{"compound": "monoclinic tungsten(VI) oxide", "space_group": "P2_1/c, monoclinic", "system": "W-site Ru (Ru_W)", "method": "HSE", "remark": "less sure for a partly filled d or f shell; a lower state may be missing; a charge may not be stable; the host's gap is unsure", "transition level above valence band (-2/-3) [eV]": 2.79, "transition level below conduction band (-2/-3) [eV]": 0.33}
{"compound": "single In vacancy in a freestanding InSe monolayer", "method": "rev-vdW-DF2", "remark": "such values missed their lab check", "transition level above valence band (+1/-1) [eV]": 0.49, "transition level below conduction band (+1/-1) [eV]": 0.98, "transition level relative to the vacuum level (+1/-1) [eV]": -5.67}
{"compound": "sapphire (aluminum oxide)", "system": "interstitial Si atom (Si_i)", "method": "G₀W₀@r²SCAN + r²SCAN relaxation energies", "remark": "a lower state may be missing; a charge may not be stable; an unsure finite-size correction; the host's gap may be too narrow; not converged with the cell's size; not checked against measurements", "transition level above valence band (-2/-4) [eV]": 8.77}
{"compound": "β-silicon nitride", "system": "Si-site Os (Os_Si), M_tot = 1 μ_B at q = -5, M_tot = 0 μ_B at q = -6", "method": "r²SCAN", "remark": "an unsure charge correction; this method missed its lab check", "transition level above valence band (-5/-6) [eV]": 4.79, "transition level below conduction band (-5/-6) [eV]": 0.20}
{"compound": "4H-silicon carbide", "system": "C-site Y (Y_C), lattice site of multiplicity 2 and Wyckoff letter a, bonded to 4 Si, bond lengths averaging 1.89 Å", "method": "r²SCAN with HSE06 band edges", "remark": "a charge may not be stable; an unsure finite-size correction; less sure for a partly filled d or f shell; the host's gap may be too narrow; this method missed its lab check", "transition level above valence band (+5/+4) [eV]": 0.03, "transition level below conduction band (+5/+4) [eV]": 3.10}
{"compound": "monoclinic hafnia", "space_group": "P2_1/c, monoclinic", "system": "O-site As (As_O), O site with 4 Hf ligands, mean bond length 2.20 Å, net spin moment 1 μB when the charge is +4 and 0 μB when it is +3", "method": "HSE", "remark": "it has rearranged away from the named sites; one charge is never the lowest (negative U); an unsure charge correction", "transition level above valence band (+4/+3) [eV]": 1.48, "transition level below conduction band (+4/+3) [eV]": 4.24}
{"compound": "vacancy of W in free-standing monolayer WSSe (Janus 2H)", "method": "dielectric-dependent range-separated hybrid r²SCAN", "remark": "such values missed their lab check", "transition level above valence band (+1/0) [eV]": 0.37, "transition level below conduction band (+1/0) [eV]": 2.40, "transition level relative to the vacuum level (+1/0) [eV]": -5.75, "transition level above valence band (0/-1) [eV]": 1.50, "transition level below conduction band (0/-1) [eV]": 1.26, "transition level relative to the vacuum level (0/-1) [eV]": -4.61}
{"compound": "excess Co atom dissolved in fluorosilicate glass (SiOF) at 7% F", "system": "mean of per-cell minimum-energy sites", "method": "HSE06 on r²SCAN geometries", "remark": "not checked against measurements; the glass is a bond-switching model", "transition level above valence band (+2/+1) [eV]": 2.83, "transition level above valence band (+1/0) [eV]": 5.35, "transition level above valence band (0/-1) [eV]": 5.71}
{"compound": "monoclinic zirconium dioxide", "system": "Zr-site Ir (Ir_Zr)", "method": "r²SCAN with HSE06 band edges", "remark": "spin-orbit coupling matters here, and is left out; less sure for a partly filled d or f shell; the host's gap may be too narrow", "transition level above valence band (-1/-3) [eV]": 4.11, "transition level below conduction band (-1/-3) [eV]": 1.10}
{"compound": "wurtzite ZnO", "space_group": "P63mc", "system": "Bi on Zn's site", "method": "DD-RSH-CAM + a hydrogenic model with r²SCAN's band mass", "remark": "spin-orbit coupling matters here, and is left out; the host's gap may be too wide", "transition level above valence band (+1/0) [eV]": 3.91, "transition level below conduction band (+1/0) [eV]": 0.03}
{"compound": "adatom of S on the S face on free-standing monolayer MoSSe (Janus 2H)", "method": "rev-vdW-DF2", "remark": "such values missed their lab check", "transition level above valence band (+1/0) [eV]": -0.28, "transition level below conduction band (+1/0) [eV]": 1.90, "transition level relative to the vacuum level (+1/0) [eV]": -6.15}
{"compound": "Ba on Mo's site in free-standing monolayer 2H-MoS2", "method": "r²SCAN+rVV10", "remark": "the same atoms are lower as another defect; such values missed their lab check", "transition level above valence band (+1/0) [eV]": 0.09, "transition level below conduction band (+1/0) [eV]": 1.67, "transition level relative to the vacuum level (+1/0) [eV]": -6.07, "transition level above valence band (0/-1) [eV]": 1.05, "transition level below conduction band (0/-1) [eV]": 0.71, "transition level relative to the vacuum level (0/-1) [eV]": -5.11}
{"compound": "2H-MoSe2", "space_group": "P63/mmc", "system": "Ru on Mo's site", "method": "G₀W₀@r²SCAN + r²SCAN+rVV10 relaxation energies", "remark": "less sure for a partly filled d or f shell; not converged with the cell's size; not checked against measurements", "transition level above valence band (+1/0) [eV]": 0.55, "transition level above valence band (0/-1) [eV]": 1.19}
{"compound": "Y-for-N substitution in a suspended h-BN monolayer", "method": "r²SCAN+rVV10", "remark": "the electrons may not be bound; the same atoms are lower as another defect; such values missed their lab check", "transition level above valence band (0/-1) [eV]": 4.07, "transition level relative to the vacuum level (0/-1) [eV]": -1.97}
{"compound": "cubic boron phosphide", "system": "interstitial Cl atom (Cl_i)", "method": "r²SCAN with HSE06 band edges", "remark": "a lower state may be missing", "transition level above valence band (+1/0) [eV]": 1.37, "transition level below conduction band (+1/0) [eV]": 0.59}
{"compound": "an adatom of Pt on free-standing monolayer 2H-MoTe2", "method": "rev-vdW-DF2", "remark": "the same atoms are lower as another defect; such values missed their lab check", "transition level above valence band (0/-1) [eV]": 1.39, "transition level below conduction band (0/-1) [eV]": -0.28, "transition level relative to the vacuum level (0/-1) [eV]": -3.69}
{"compound": "tetragonal PTO", "space_group": "P4mm, tetragonal", "system": "Pb-site Cr (Cr_Pb)", "method": "r²SCAN with HSE06 band edges", "remark": "less sure for a partly filled d or f shell; the host's gap is unsure; this method missed its lab check", "transition level above valence band (+3/+1) [eV]": 0.99, "transition level below conduction band (+3/+1) [eV]": 2.07, "transition level above valence band (+1/0) [eV]": 1.55, "transition level below conduction band (+1/0) [eV]": 1.50}
{"compound": "diamond cubic silicon", "system": "interstitial Mo atom (Mo_i), M_tot = 1 μ_B at q = +1, M_tot = 0 μ_B at q = 0", "method": "HSE", "transition level above valence band (+1/0) [eV]": 0.30, "transition level below conduction band (+1/0) [eV]": 0.84, "experiment": "Si (Fd-3m): defect level above the valence band = 0.28 eV (for Mo, donor, interstitial, activation energy)"}
{"compound": "C", "space_group": "Fd-3m", "system": "Ga on C's site, in its lowest form at each charge", "method": "DD-r²SCAN", "transition level above valence band (0/-1) [eV]": 1.13, "pressure coefficient of the transition level's height above the valence band (0/-1) [meV/GPa]": 1, "pressure coefficient of the transition level's depth below the conduction band (0/-1) [meV/GPa]": 5}
{"compound": "Sb_S point defect in suspended monolayer 1T-HfS2", "method": "r²SCAN+rVV10", "remark": "such values missed their lab check", "transition level above valence band (0/-1) [eV]": 1.13, "transition level below conduction band (0/-1) [eV]": 0.50, "transition level relative to the vacuum level (0/-1) [eV]": -5.58}
{"compound": "F_S point defect in suspended monolayer GaS", "method": "dielectric-dependent range-separated hybrid r²SCAN", "remark": "such values missed their lab check", "transition level above valence band (+1/0) [eV]": 2.24, "transition level below conduction band (+1/0) [eV]": 2.05, "transition level relative to the vacuum level (+1/0) [eV]": -5.09, "transition level above valence band (0/-1) [eV]": 2.83, "transition level below conduction band (0/-1) [eV]": 1.46, "transition level relative to the vacuum level (0/-1) [eV]": -4.51}
{"compound": "Pb2ZrTiO6", "space_group": "R3m", "system": "Cu on Ti's site", "method": "HSE", "remark": "less sure for a partly filled d or f shell; the host's gap is unsure; this method missed its lab check", "transition level above valence band (-1/-2) [eV]": 0.80, "transition level below conduction band (-1/-2) [eV]": 3.13, "transition level above valence band (-2/-3) [eV]": 2.59, "transition level below conduction band (-2/-3) [eV]": 1.34}
{"compound": "YAG (YAG)", "system": "interstitial W atom (W_i)", "method": "DD-RSH-CAM", "remark": "a lower state may be missing; spin-orbit coupling matters here, and is left out; less sure for a partly filled d or f shell; an unsure finite-size correction; the host's gap may be too wide; this method missed its lab check", "transition level above valence band (+6/+5) [eV]": 2.14, "transition level below conduction band (+6/+5) [eV]": 5.95}
{"compound": "Ni on Pt's site in free-standing monolayer 1T-PtS2", "method": "r²SCAN+rVV10", "remark": "such values missed their lab check", "transition level above valence band (+1/0) [eV]": -0.33, "transition level below conduction band (+1/0) [eV]": 2.39, "transition level relative to the vacuum level (+1/0) [eV]": -7.00, "transition level above valence band (0/-1) [eV]": 1.77, "transition level below conduction band (0/-1) [eV]": 0.30, "transition level relative to the vacuum level (0/-1) [eV]": -4.91}
{"compound": "bixbyite indium(III) oxide", "space_group": "Ia-3, cubic", "system": "O self-interstitial (O_i), most stable geometry for each charge state", "method": "DD-r²SCAN", "remark": "not checked against measurements", "transition level above valence band (+1/0) [eV]": 1.43, "pressure coefficient of the transition level's height above the valence band (+1/0) [meV/GPa]": -9, "pressure coefficient of the transition level's depth below the conduction band (+1/0) [meV/GPa]": 45}
{"compound": "rocksalt magnesium oxide", "system": "Mg-site Ni (Ni_Mg)", "method": "G₀W₀@r²SCAN + r²SCAN relaxation energies", "remark": "less sure for a partly filled d or f shell; the host's gap may be too narrow; not converged with the cell's size; not checked against measurements", "transition level above valence band (+2/+1) [eV]": 1.64}
{"compound": "rutile MgF2", "space_group": "P42/mnm", "system": "In on Mg's site", "method": "r²SCAN with HSE06 band edges", "remark": "the host's gap may be too narrow; this method missed its lab check", "transition level above valence band (+1/0) [eV]": 6.67, "transition level below conduction band (+1/0) [eV]": 2.79, "transition level above valence band (0/-1) [eV]": 7.00, "transition level below conduction band (0/-1) [eV]": 2.46}
{"compound": "Ru_Pt point defect in suspended monolayer 1T-PtSe2", "method": "rev-vdW-DF2", "remark": "such values missed their lab check", "transition level above valence band (-1/-2) [eV]": 1.77, "transition level below conduction band (-1/-2) [eV]": -0.46, "transition level relative to the vacuum level (-1/-2) [eV]": -4.10}
{"compound": "triclinic Ge4Se3S", "space_group": "P-1, triclinic", "system": "Ge-site Al (Al_Ge), at the 2i position of the ordered alloy, a site surrounded by 1 S and 2 Se atoms at 2.53 Å on average", "method": "G₀W₀@r²SCAN + r²SCAN+rVV10 relaxation energies", "remark": "a charge may not be stable; not converged with the cell's size; not checked against measurements", "transition level above valence band (+1/0) [eV]": 0.75, "transition level above valence band (0/-1) [eV]": 0.86}
{"compound": "hexagonal cadmium sulphide", "system": "interstitial Al atom (Al_i)", "method": "r²SCAN+rVV10 with HSE06 band edges", "remark": "a lower state may be missing; the guest may have taken a host atom's site; an unsure finite-size correction; a charge may not be stable", "transition level above valence band (+3/+2) [eV]": 1.47, "transition level below conduction band (+3/+2) [eV]": 0.76}
{"compound": "orthorhombic HZO", "space_group": "Cmmm, orthorhombic", "system": "interstitial Ti atom (Ti_i)", "method": "r²SCAN with HSE06 band edges", "remark": "a lower state may be missing; less sure for a partly filled d or f shell; a charge may not be stable; the host's gap may be too narrow", "transition level above valence band (+1/0) [eV]": 4.70, "transition level below conduction band (+1/0) [eV]": 0.60, "transition level above valence band (0/-1) [eV]": 4.71, "transition level below conduction band (0/-1) [eV]": 0.59}
{"compound": "zinc-blende GaSb", "space_group": "F-43m", "system": "interstitial As", "method": "DD-RSH-CAM", "remark": "an unsure finite-size correction; a lower state may be missing; spin-orbit coupling matters here, and is left out; a charge may not be stable; this method missed its lab check", "transition level above valence band (+1/0) [eV]": 0.45, "transition level below conduction band (+1/0) [eV]": 0.56, "transition level above valence band (0/-1) [eV]": 0.49, "transition level below conduction band (0/-1) [eV]": 0.52}